DFT results

HSE06 + transition-state theory with r²SCAN prefactors gives H_i in a-In$_2$O$_3$ (180-atom supercell, sample 6) (remark: a learned potential made the glass; the activation energy is too high, to judge by measurements) a log10 of the Arrhenius prefactor of the diffusivity in cm²/s for charge +1 between 100 and 400 °C of -1.7.